Simulation summary

[r²SCAN] Re [P63/mmc, No. 194], Ir diffusion via vacancies, occupying the Re lattice site, associated with a missing Re atom: Bader atomic charge of iridium in the transition-state configuration = -0.66 e, transition-state iridium magnetic moment = 0 μ_B, V_rel (saddle point) = -2.7 Å^3, shortest Ir–Re separation in the transition-state geometry = 2.55 Å
[RPBE//r²SCAN+rVV10] clean amorphous HfO2 surface, etch step Br2(g) → Br (on 1 Hf and 1 O) + Br (on 1 Hf) (Br2 breaking its Br-Br bond), periodic surface cell, 1.19 nm² in area (remark: not checked against measurements; one patch of a glass that a learned potential made): energy of the product relative to the separated reactants = 0.16 eV, ΔE_rxn for the same dissociation from isolated reactants to the lowest-energy product located (not necessarily the bonding shown in the equation) = -0.42 eV
[r²SCAN] amorphous mixed oxide of indium, gallium and zinc in the atomic proportions 2:1:3, O atom (bonded to 3 In and 1 Zn; 3.27 Å from the defect) at interstitial H (charge +1; as a hydroxyl; nearest metals In at 2.6 Å, Ga at 2.6 Å, In at 2.7 Å, In at 3.1 Å and In at 3.2 Å) (remark: not checked against measurements; a learned potential made the glass; includes a lasting rearrangement of the glass; without the cell's charged background, about 0.2 eV higher per unit of positive charge; with the core hole its sign may differ): initial-state chemical shift of the O 1s binding energy from its mean in the defect-free film = -0.09 eV, initial-state oxygen 1s core-electron binding energy minus that of the same atom without the defect = 0.23 eV
[ωB97M-V//ωB97X-D3(BJ)] abstraction reaction CrO2Cl2 + CH3 → CrO2Cl + CH3Cl in the gas phase (remark: this method missed its lab check on activation energies): Δ‡H at 298 K (doublet PES, referenced to separated reactants) = 6.1 kJ mol⁻¹
[PBEsol on r²SCAN geometries] titanium interstitial in amorphous Si3N4, EF = (E_VBM + E_CBM)/2 (remark: not checked against measurements; a learned potential made the glass; no lower charge was tried; the guest binds to a flaw of the glass in some cells): most stable charge state = 0.00 e
[HSE06] c-BN, Si–vacancy defect pair (Si_B–V_B), charge +1, spin 3/2, about Cs symmetry, nucleus: B with 4 N at 1.52 to 1.57 Å, 4.13 Å from the atom with the most spin, mean of 2 alike (remark: in a test radical the isotropic part was over 25% off the all-electron value): isotropic ¹¹B hyperfine coupling constant = -6.73 MHz, dipolar hyperfine coupling T of ¹¹B (A∥ = a_iso + 2T) = 1.11 MHz
[RPBE//rev-vdW-DF2] reaction Ru(acac)3(g) + Al(CH3)3(g) → RuAl(s) + Hacac(g) + 2 CH3CCC(CH3)O(g) + 3/2 HCHO(g) + 3/2 CH4(g) + 1/2 H2O(g), Hacac: acetylacetone (enol), acac: acetylacetonate (remark: this method missed its lab check, putting depositions too far uphill): ΔE_rxn (electronic) = 2.10 eV, ΔG_rxn (200 °C, each gas at 1 bar) = -1.71 eV, ΔG_rxn (300 °C, each gas at 1 bar) = -2.44 eV, ΔG_rxn (400 °C, each gas at 1 bar) = -3.16 eV
[PBEsol on r²SCAN+rVV10 geometries] Zr-alloyed PbTiO3 perovskite with 4 Zr on the Ti sublattice per 8 formula units, a single unstressed quasirandom cell of Cc symmetry, pseudocubic lattice parameters a ≤ b ≤ c (remark: this method missed its lab check): optical dielectric constant ε_opt (E ∥ a) = 6.81, high-frequency dielectric constant along b = 6.68, optical-frequency dielectric constant for E ∥ c = 6.68
[LAK on r²SCAN geometries] amorphous oxide of Ga and Zn in the atomic ratio 2:1, H atom (neighbours Ga at 1.67 Å (which has 4 O), Zn at 1.86 Å (4 O); nearest O at 2.43 and 2.50 Å) at an O vacancy holding one H (charge 0; as H on metal; the missing O was bonded to 2 Ga and 2 Zn; nearest metals Ga at 1.8 Å, Ga at 2.0 Å, Zn at 2.1 Å, Zn at 2.7 Å and Zn at 2.8 Å) (remark: not checked against measurements; a learned potential made the glass; this form is never the stable one in HSE06): isotropic part of the ¹H hyperfine tensor = 159 MHz, smallest-magnitude eigenvalue of the ¹H hyperfine matrix = 154 MHz, intermediate-magnitude principal value of the ¹H hyperfine tensor = 157 MHz, ¹H hyperfine interaction along the principal axis of strongest coupling = 165 MHz
[DD-RSH-CAM] 2H-MoSe2, interstitial Au (Au_i) (remark: a lower state may be missing; a charge may not be stable; this method missed its lab check on levels): ZPL position for hole capture by a center of charge 0 = 1.04 eV, lattice relaxation energy for hole capture by the 0 charge state = 0.15 eV, peak photon energy emitted if hole capture by the 0 charge state is radiative = 0.89 eV, 300 K emission peak width (FWHM) for capture of a VBM hole by the 0 charge state = 0.21 eV
[r²SCAN on r²SCAN+rVV10 geometries] SiO2(101) (α-cristobalite, OSiMe3: 2.4 nm⁻², OH: 2.4 nm⁻²), Si atom (in a molecule with no bond to the surface; bonded to H and 3 N) of intact adsorbed SiH(NMe2)3, 0.61 nm⁻² coverage (remark: one of several forms of this termination): Q_Bader of Si (ground state) = 2.97 e, Bader charge on core-ionised Si, counting the hole's positive charge = 2.72 e, extra electrons in the adsorbate's Bader volumes with the core hole relative to the ground state (overestimate of charge transfer) = 0.09
[rev-vdW-DF2] cleavage of HCHO* into HCO* and H* on the (0001) face of ruthenium predosed with 3.1 Me-amd per square nanometre, 1.59 nm² cell, Me-amd: N,N'-dimethylacetamidinate (remark: not checked against measurements; an adsorbed state may be short-lived): reaction energy with each species adsorbed separately = -0.37 eV